Calculated properties

When the (111) facet of Ba₂TiTaO₆ (space group Fm3̄m, #225) is calculated with DFT-r2SCAN, the surface formation energy is 1.35 J/m².
When the (2̄13) facet of Li₃Y₇Ge₂S₈ (space group P1̄, #2) is calculated with DFT-r2SCAN, the surface formation energy is 0.61 J/m².
We ran DFT-r2SCAN on the (100) facet of K₂CuBi (space group Cmcm, #63) and found that its surface formation energy is 0.21 J/m².
We ran DFT-r2SCAN on the (310) surface of HgZn2Si3As6 (space group C2) and found that its surface formation energy is 0.68 J/m².
When the (110) surface of Ti8C2N5 (space group Immm) is calculated with DFT-PBEsol, the surface formation energy is 1.80 J/m².
When the (103) facet of CaPt₂Al₂ (space group I4/mmm, #139) is calculated with DFT-r2SCAN, the surface formation energy is 1.18 J/m².
When the (0001) facet of Sr₂CaF₆ (space group P3̄m1, #164) is calculated with r2SCAN+rVV10, the surface formation energy is 0.51 J/m².
When the (112̄0) facet of GaRhSe₃ (space group R3m, #160) is calculated with r2SCAN+rVV10, the surface formation energy is 0.94 J/m².
We ran r2SCAN+rVV10 on the (102) facet of Rh₂InGa (space group P4/mmm, #123) and found that its surface formation energy is 1.63 J/m².
When the (100) surface of Mo9O23F8 (space group Pc) is calculated with r2SCAN+U+rVV10, the surface formation energy is 0.19 J/m².
We ran r2SCAN+rVV10 on the (02-21) surface of BiTe2 (space group P-3m1) (remark: perhaps lowered by a distortion) and found that its surface formation energy is 0.28 J/m².
We ran r2SCAN+U on the (0001) surface of TlNi2GeVO7 (space group R-3) and found that its surface formation energy is 0.07 J/m².
When the (201) facet of In₂SnBi (space group P4mm, #99) is calculated with r2SCAN+rVV10, the surface formation energy is 0.48 J/m².
We ran r2SCAN+rVV10 on the (100) facet of AsS₃ (space group I2₁3, #199) and found that its surface formation energy is 0.44 J/m².
When the (102) facet of Ru₂AlAs (space group P2₁, #4) is calculated with DFT-r2SCAN, the surface formation energy is 1.76 J/m².
We ran r2SCAN+rVV10 on the (101) facet of IrSiTe (space group C2/c, #15) and found that its surface formation energy is 1.40 J/m².